DFT results

Rb2ThI5Br (I4mm) / r2SCAN+rVV10 / distance to the next valence band 0.00 eV
Rb(NH<sub>3</sub>)<sub>2</sub>Se (C2/c, No. 15) / r2SCAN+rVV10 / wavelength (dip in reflectance) 550 nm / reflectance (dip in reflectance) 6 %
Sr3ScHf2O9 (P-3m1) / r²SCAN / nearest neighbours (Hf–O) 2.04 Å / nearest neighbours (Sc–O) 2.07 Å / nearest neighbours (Sr–O) 2.87 Å
Co<sub>2</sub>PtSi<sub>2</sub> (P4/mbm, No. 127) / r²SCAN / states at the Fermi level per eV per atom of its element (Co 3d) 0.64 / states at the Fermi level per eV per atom of its element (Pt 5d) 0.38 / states at the Fermi level per eV per atom of its element (Si 3p) 0.15
Zr3Pd4In2 (P-3m1) / r²SCAN / mean Bader charge (Zr) 1.45 e / mean Bader charge (Pd) -1.10 e / mean Bader charge (In) 0.02 e
C12H22N10O8 (P-1) / r2SCAN+rVV10 / formation energy -0.22 eV per atom
LaMgZn17 (R3m) / r²SCAN / states at the Fermi level 0.22 per eV per atom
MgAm<sub>2</sub>(BO<sub>3</sub>)<sub>2</sub> (C2/m, No. 12) / r²SCAN / other spins edge below the valence band top 4.56 eV / other spins edge above the conduction band bottom 0.43 eV